{"compound": "monoclinic ZrO2", "space_group": "P21/c, #14", "system": "Sr–Ta defect pair (SrZr–TaZr), charge 0, spin 1/2, about C1 symmetry, nucleus: Zr with 7 O at 2.03 to 2.47 Å, 2.04 Å from the atom with the most spin", "method": "PBEsol on HSE06 geometries", "remark": "this charge is never the stable one; the isotropic part lacks core polarization", "axial ⁹¹Zr hyperfine coupling b (A∥ = a + 2b) [MHz]": 0.59}